According to HSE06, a complex of substitutional boron and interstitial chromium (B_Si–Cr_i) in diamond cubic Si (charge 0, spin 5/2, about C3v symmetry, nucleus: Si with 4 Si at 2.36 to 2.41 Å and 1 Cr at 2.79 Å, 2.79 Å from the atom with the most spin, mean of 3 alike) (remark: the isotropic part lacks core polarization) has a smallest-magnitude principal value of the ²⁹Si hyperfine tensor of 0.53 MHz, an intermediate-magnitude principal value of the ²⁹Si hyperfine tensor of 0.98 MHz and a ²⁹Si principal hyperfine coupling constant of largest magnitude of -3.18 MHz.
According to HSE06, interstitial Ti in 4H-SiC (P63mc) (4H polytype, charge +3, spin 1/2, about Cs symmetry, nucleus: Si with 4 C at 1.77 to 2.04 Å and 1 Ti at 2.31 Å, 2.31 Å from the atom with the most spin, mean of 2 alike) (remark: the isotropic part lacks core polarization) has a smallest-magnitude principal value of the ²⁹Si hyperfine tensor of 7.51 MHz, an intermediate-magnitude principal value of the ²⁹Si hyperfine tensor of 10.9 MHz and a ²⁹Si principal hyperfine coupling constant of largest magnitude of 11.5 MHz.